LDA gives Sn4C3Ge (P-43m, cubic) a volume per atom of 18 Å³/atom. PBEsol gives SnSi3O8 (P3) a unit cell dimension a of 5.200 Å, a unit cell dimension c of 9.026 Å, a ρ_calc of 2.600 g/cm^3, an average nearest-neighbour interatomic distance of 1.643 Å, a d_min(O–first shell) of 1.609 Å and a longest O–X distance (X = first-shell neighbor) of 1.632 Å. PBEsol gives titanium dioxide-B (biaxially strained by +1.5% in the (100) plane) a CBM effective mass of 1.97 m_0. Experimentally, unstrained TiO2 (anatase, I41/amd) has an electron mass of 1 m_e (single crystal). PBEsol predicts that ordered Sc0.5Al0.5BN2 (Pm, monoclinic) (-3% uniaxial deformation along [001], cell otherwise fixed) has an E_strain of 10.61 meV/atom and a uniaxial stress σ (positive in tension) of -12.85 GPa. PBEsol predicts that BaLaLi10 (Pmmm, orthorhombic) has a volume per atom of 26 Å³/atom. PBE+D3(BJ) predicts that MoVS2Se2 (P3m1, trigonal) (biaxially strained by +2.4% in the (0001) plane) has a unit cell dimension a of 3.290 Å, a unit cell dimension c of 12.02 Å, a ρ_calc of 5.437 g/cm^3, an average nearest-neighbour interatomic distance of 2.432 Å, a d_min(Mo–first shell) of 2.419 Å and a longest Mo–X distance (X = first-shell neighbor) of 2.541 Å. RPBE gives BaPbTeSe (R3m, rhombohedral) (+1% axial strain in the [0001] direction) an E_strain of 0.372 meV/atom and a uniaxial stress σ (positive in tension) of 0.335 GPa. PBEsol predicts that ordered CdS0.5Te0.5 (R3m, rhombohedral) (at 1.5 gigapascals) has a unit cell dimension a of 4.313 Å, a unit cell dimension c of 42.47 Å, a ρ_calc of 5.598 g/cm^3, an average nearest-neighbour interatomic distance of 2.602 Å, a d_min(Te–first shell) of 2.737 Å and a longest Te–X distance (X = first-shell neighbor) of 2.790 Å. MACE-MPA-0 (machine-learned potential) predicts that La2Ru3Fe3Si4 (P2/m, monoclinic) (-1% axial strain in the [010] direction) has an E_strain of 0.464 meV/atom and a uniaxial stress σ (positive in tension) of -0.876 GPa. HSE06@PBE gives ordered Sn0.1Ge0.1Si0.8C (Pm, monoclinic) (shear strain of +3.6% between the [001] and [010] directions) a calculated band gap E_g of 1.9 eV. PBE gives scheelite strontium tungstate a min. optical phonon freq. at Γ (imag. as negative) of 74.28 cm^-1. PET-OMat-S (machine-learned potential) predicts that δ′-niobium nitride (initially P63/mmc) has a G_VRH of 176.4 GPa, a Young's modulus E in the Hill approximation of 447.9 GPa, a C11 of 546.8 GPa, a C12 of 226.8 GPa, a C13 of 188.1 GPa and a C33 of 620.5 GPa. In the lab, NbN (hexagonal) shows a Young's modulus of 480 GPa. In the lab, NbN (phase not stated) shows a shear modulus of 156 GPa (isotropic average).